DFT results

[HSE06] monoclinic silver isocyanate (AgOCN) (P21/m, #11), (10-1)-oriented surface, outermost layer O, subsurface C, from the bulk band edges: electron affinity (EA) = 2.2 eV
[r2SCAN with HSE06 band edges] tetragonal Na1 P1 Zn1 (P4/nmm, #129), native Zn interstitial (Zn_i) (remark: further charges may be stable): (2+/+) level relative to the valence band maximum = 0.62 eV, (2+/+) level's depth below the conduction band minimum = 1.15 eV, (+/0) level relative to the valence band maximum = 0.92 eV, (+/0) level's depth below the conduction band minimum = 0.85 eV, (0/2-) level relative to the valence band maximum = 1.72 eV, (0/2-) level's depth below the conduction band minimum = 0.05 eV
[r2SCAN+rVV10 with HSE06 band edges] 3R-tungsten(IV) selenide (R3m, #160), native W interstitial (W_i) (remark: further charges may be stable): emission bandwidth at 300 K for hole capture by a center of charge 0 = 0.20 eV
[r²SCAN] Co3In2O8 (C2/m), (31-1) surface, ending in 2 O over Co: m_loc of the uppermost Co sites = 1.87 μ_B